First-principles data

r2SCAN+rVV10 gives La$_{3}$AsTe$_{2}$ (Immm, #71) a mean Bader effective charge Q$_{B}$ of La of 1.55 e, a mean Bader effective charge Q$_{B}$ of As of -1.84 e and a mean Bader effective charge Q$_{B}$ of Te of -1.40 e.

r2SCAN+U gives Mg$_{30}$NiMnO$_{32}$ (P4/mmm, #123) a V$_{zz}$ at the Ni nucleus of -3.00 ×10²¹ V/m², an EFG asymmetry parameter η at the Ni site of 0.00, a size of the Ni NMR quadrupolar coupling C$_{Q}$ of 11.8 MHz, a highest-frequency Ni NQR line of 5.88 MHz, a V$_{zz}$ at the Mn nucleus of 0.56 ×10²¹ V/m² and an EFG asymmetry parameter η at the Mn site of 0.00.

DFT (r2SCAN) predicts that Ba2Ni3CuSi2 (P3m1) has a D(E$_{F}$) of 0.61 per eV per atom.

DFT (r2SCAN) gives CrPd$_{2}$Pt$_{5}$ (I4/mmm, #139) a Fermi-level DOS projected onto Cr 3d orbitals (per eV per Cr atom) of 1.45, a Fermi-level DOS projected onto Pd 4d orbitals (per eV per Pd atom) of 1.20 and a Fermi-level DOS projected onto Pt 5d orbitals (per eV per Pt atom) of 1.27.

r2SCAN+rVV10 gives Rb4Ba2SnP4 (Cc) an electron effective mass for density of states calculations of 0.29 m_0, an effective density of states in the conduction band at 300 K of 4e+18 per cm³, an energy of the next conduction band above the lowest one of 0.88 eV, an effective mass of a hole (m*$_{h}$) of 2.0 m_0, a DOS effective mass m*$_{DOS}$ (holes) of 2.0 m_0 and an effective density of states for holes at T = 300 K of 7e+19 per cm³.

DFT (r2SCAN) gives Ni4Al3Ge (R3) (remark: metallic, and in good metals electrons carry most of the heat) a K/G of 1.94, a speed of longitudinal sound waves of 6.57 km s⁻¹, a transverse sound velocity of 3.63 km s⁻¹, a mean sound velocity v$_{m}$ of 4.05 km s⁻¹, a Θ$_{D}$ of 525 K and a κ$_{ph}$,min of 1.5 W/mK.

DFT (r2SCAN) predicts that TiNbVW (F$\bar{4}$3m, #216) has a net magnetization of 0.6 μ_B/atom.

DFT (r2SCAN) gives Sr$_{3}$Ca$_{12}$Zn (P4/mmm, #123) a 3d orbital population per Zn atom (occupied states) of 10 and a band center ε_3d − E$_{F}$ of occupied Zn states of -6.77 eV.